Computed values

crystal	symmetry	method	result
tantalum silicide Ta₂Si	Pnma	r2SCAN	imaginary part of the dielectric constant due to interband transitions at 0.5 eV 57; imaginary part of the dielectric constant due to interband transitions at 0.75 eV 45; imaginary part of the dielectric constant due to interband transitions at 1 eV 41; imaginary part of the dielectric constant due to interband transitions at 1.25 eV 32; imaginary part of the dielectric constant due to interband transitions at 1.5 eV 27; imaginary part of the dielectric constant due to interband transitions at 2 eV 24
Sr-Zn-Al compound SrZnAl	C2/m	r2SCAN	imaginary part of the dielectric constant due to interband transitions at 3 eV 13; imaginary part of the dielectric constant due to interband transitions at 5 eV 4.0
Sc-Rh-Au compound Sc₅RhAu₄	P4/mmm	r2SCAN	imaginary part of the dielectric constant due to interband transitions at 0.5 eV 61; imaginary part of the dielectric constant due to interband transitions at 0.75 eV 22; imaginary part of the dielectric constant due to interband transitions at 1 eV 13; imaginary part of the dielectric constant due to interband transitions at 1.25 eV 7.8; imaginary part of the dielectric constant due to interband transitions at 1.5 eV 6.5; imaginary part of the dielectric constant due to interband transitions at 2 eV 5.1
Mg-Au-Zn compound Mg₂Au₅Zn	Pbam	r2SCAN	imaginary part of the dielectric constant due to interband transitions at 0.5 eV 124; imaginary part of the dielectric constant due to interband transitions at 0.75 eV 46; imaginary part of the dielectric constant due to interband transitions at 1 eV 26; imaginary part of the dielectric constant due to interband transitions at 1.25 eV 20; imaginary part of the dielectric constant due to interband transitions at 1.5 eV 16; imaginary part of the dielectric constant due to interband transitions at 2 eV 12
Mg-Pd-Au compound MgPd₂Au	P4/mmm	r2SCAN	imaginary part of the dielectric constant due to interband transitions at 3 eV 9.8; imaginary part of the dielectric constant due to interband transitions at 5 eV 4.7
calcium zirconium selenide CaZr₄Se₈	R3̄m	r2SCAN+rVV10	imaginary part of the dielectric constant due to interband transitions at 0.5 eV 4.1; imaginary part of the dielectric constant due to interband transitions at 0.75 eV 0.62; imaginary part of the dielectric constant due to interband transitions at 1 eV 0.16; imaginary part of the dielectric constant due to interband transitions at 1.25 eV 0.07; imaginary part of the dielectric constant due to interband transitions at 1.5 eV 0.10; imaginary part of the dielectric constant due to interband transitions at 2 eV 6.1
calcium silver rhodium oxide CaAg₃Rh₄O₁₂	Im3̄	r2SCAN	imaginary part of the dielectric constant due to interband transitions at 0.5 eV 12; imaginary part of the dielectric constant due to interband transitions at 0.75 eV 18; imaginary part of the dielectric constant due to interband transitions at 1 eV 11; imaginary part of the dielectric constant due to interband transitions at 1.25 eV 7.9; imaginary part of the dielectric constant due to interband transitions at 1.5 eV 9.6; imaginary part of the dielectric constant due to interband transitions at 2 eV 11
Y-Co-Pt compound Y₃Co₂Pt	P4/mmm	r2SCAN	imaginary part of the dielectric constant due to interband transitions at 3 eV 13; imaginary part of the dielectric constant due to interband transitions at 5 eV 9.6
Mn2Ir6B	Fm-3m	r2SCAN	imaginary part of the dielectric constant due to interband transitions at 3 eV 20; imaginary part of the dielectric constant due to interband transitions at 5 eV 7.4
Ba2Pd4AuSn3	P-4m2	r2SCAN	imaginary part of the dielectric constant due to interband transitions at 0.5 eV 63; imaginary part of the dielectric constant due to interband transitions at 0.75 eV 53; imaginary part of the dielectric constant due to interband transitions at 1 eV 25; imaginary part of the dielectric constant due to interband transitions at 1.25 eV 20; imaginary part of the dielectric constant due to interband transitions at 1.5 eV 14; imaginary part of the dielectric constant due to interband transitions at 2 eV 9.2
lanthanum iridium germanide La₄Ir₂Ge	I4̄2d	r2SCAN	imaginary part of the dielectric constant due to interband transitions at 3 eV 14; imaginary part of the dielectric constant due to interband transitions at 5 eV 8.1
palladium gold phosphide Pd₇AuP₂	I4/mmm	r2SCAN	imaginary part of the dielectric constant due to interband transitions at 3 eV 12; imaginary part of the dielectric constant due to interband transitions at 5 eV 5.6